1. Gd2Co2Ru3Ga9 in I4/mmm: r2SCAN meta-GGA mean atomic volume 15 Å³ per atom
2. InMg$_{2}$CuSe$_{4}$ in Pmn2$_{1}$, #31: r2SCAN meta-GGA mean atomic volume 25 Å³ per atom
3. MnCaNa$_{2}$Cl$_{6}$ in R$\bar{3}$, #148: r²SCAN+U mean atomic volume 25 Å³ per atom
4. AgCsC$_{2}$ in P4/mmm, #123: r2SCAN meta-GGA mean atomic volume 30 Å³ per atom
5. Au$_{4}$Lu$_{3}$Pr$_{2}$ in P6$_{3}$/mcm, #193: r2SCAN meta-GGA mean atomic volume 26 Å³ per atom
6. Mn$_{3}$Ge in I4mm, #107: r2SCAN meta-GGA mean atomic volume 14 Å³ per atom
7. Al$_{2}$MgH$_{8}$ in C2/m, #12: r2SCAN meta-GGA mean atomic volume 10 Å³ per atom
8. Cs2LiVI6 in P-3m1: r²SCAN+rVV10 mean atomic volume 38 Å³ per atom